Computed values

* monoclinic Ca₂FeRhO₆ (#14): r²SCAN+U crystallographic density D_x 4.94 g/cm^3, ΔE vs. competing phases 7 meV per atom, total DOS at the Fermi energy 0.26 per eV per atom
* tetragonal MnNbSbO₆ (#113): r²SCAN+U net magnetic moment μ 0.00 μ_B/atom